First-principles data

TASK predicts that a bismuth dopant on an iron site in Cs3FeBr5 (space group I4/mcm) (1 in 4) has a calculated widest band gap in the vicinity of the Fermi level of 1.530 eV and a calculated highest occupied to lowest unoccupied eigenvalue gap of 1.042 eV.
DFT-HSE06 gives CaCoS2O8 (space group C2/m) a calculated widest band gap in the vicinity of the Fermi level of 4.943 eV, a calculated highest occupied to lowest unoccupied eigenvalue gap of 4.943 eV and a maximum local spin moment of 2.705 μB.
r2SCAN50 gives a neutral potassium interstitial in K2CdSnS4 (space group C2) (32-atom cell) (remark: doubtful) a calculated widest band gap in the vicinity of the Fermi level of 3.024 eV. Experimentally, undoped K2CdSnS4 (monoclinic) has a band gap of 2.2 eV.
DFT-r2SCAN gives Cd2MnHgTe4 (space group Pmm2) a calculated widest band gap in the vicinity of the Fermi level of 0.987 eV and a calculated highest occupied to lowest unoccupied eigenvalue gap of 0.987 eV.
GW (G₀W₀@HSE06) gives a potassium dopant on a rubidium site in RbH3O2 (space group Cmc2_1) (1 in 6) a calculated widest band gap in the vicinity of the Fermi level of 7.492 eV and a calculated highest occupied to lowest unoccupied eigenvalue gap of 7.492 eV.
DFT-r2SCAN predicts that a germanium dopant on an indium site in InGa2AlAs4 (space group Amm2) (1 in 8) has a calculated widest band gap in the vicinity of the Fermi level of 0.744 eV and a calculated highest occupied to lowest unoccupied eigenvalue gap of 0.000 eV.
evGW0@r2SCAN gives a sodium dopant on a lithium site in Li2NbVSe4 (space group P-6m2) (1 in 8) a calculated widest band gap in the vicinity of the Fermi level of 0.772 eV and a calculated highest occupied to lowest unoccupied eigenvalue gap of 0.772 eV.
HSE03 gives Al6As5Sb (space group P3m1) a calculated widest band gap in the vicinity of the Fermi level of 1.040 eV and a calculated highest occupied to lowest unoccupied eigenvalue gap of 1.040 eV.
DFT-HSE06 predicts that N substituting for O (site 1 of 3) in SiO2 (space group Pnnm) (3.12% N) has a calculated widest band gap in the vicinity of the Fermi level of 3.383 eV, a calculated highest occupied to lowest unoccupied eigenvalue gap of 2.963 eV, a net spin magnetic moment per cell of 1 μB and a maximum local spin moment of 0.612 μB. In the lab, undoped SiO2 (phase not stated) shows a band gap of 9.0 eV (indirect).
DFT-PBEsol predicts that a strontium dopant on a cesium site in CsCl2 (space group I4/mmm) (1 in 10) (remark: doubtful) has a calculated widest band gap in the vicinity of the Fermi level of 1.164 eV.
evGW0@r2SCAN gives neutral aluminum on the indium site (site 3 of 4) in In5Al3As8 (space group P222) (32-atom cell) a calculated widest band gap in the vicinity of the Fermi level of 1.157 eV and a calculated highest occupied to lowest unoccupied eigenvalue gap of 1.157 eV.
DFT-r2SCAN predicts that Bi substituting for S in a sheet of Hf2TiS2Se4 (1 in 6) has a calculated widest band gap in the vicinity of the Fermi level of 0.294 eV and a calculated highest occupied to lowest unoccupied eigenvalue gap of 0.000 eV.
DFT-HSE06 gives a zirconium dopant on a scandium site in Sc2InF7 (space group Cmmm) (1 in 8) a calculated widest band gap in the vicinity of the Fermi level of 3.646 eV, a calculated highest occupied to lowest unoccupied eigenvalue gap of 1.213 eV, a net spin magnetic moment per cell of 1 μB and a maximum local spin moment of 0.521 μB.
r2SCAN+rVV10 gives a selenium dopant on a tellurium site (site 2 of 2) in CaAl2Te4 (space group Cccm) (1 in 16) a calculated widest band gap in the vicinity of the Fermi level of 1.813 eV and a calculated highest occupied to lowest unoccupied eigenvalue gap of 1.813 eV.
DFT-HSE06 gives a silicon dopant on an arsenic site (site 4 of 4) in Ga7NP2As4 (space group P1) (1 in 8) a calculated widest band gap in the vicinity of the Fermi level of 0.558 eV and a calculated highest occupied to lowest unoccupied eigenvalue gap of 0.000 eV.
HSE06+D3(BJ) predicts that Bi3SbS3Te3 (space group Cm) has a calculated widest band gap in the vicinity of the Fermi level of 0.782 eV and a calculated highest occupied to lowest unoccupied eigenvalue gap of 0.782 eV.